Formula  Space group  Case  Functional  Remark  Result
TiMoNiGa5  No. 25  -  DFT-PBEsol  -  D(E) averaged from about 0.2 eV below to about 0.2 eV above EF 0.641 states/eV per atom
Ba2TcSe4  No. 139  (100) biaxial strain, ε = +2.4%  vdW-DF3-opt2  -  D(E) averaged from about 0.2 eV below to about 0.2 eV above EF 0.624 states/eV per atom
Mn3Ni7  No. 12  -  DFT-PBEsol  not the ground state  D(E) averaged from about 0.2 eV below to about 0.2 eV above EF 1.186 states/eV per atom; spin polarization around the Fermi energy 19.92 %; largest on-site spin moment 3.103 μ_B
NbMnNiAl  No. 216  -  OFR2  -  D(E) averaged from about 0.2 eV below to about 0.2 eV above EF 0.799 states/eV per atom; mean Fermi speed 2.792 10⁵ m/s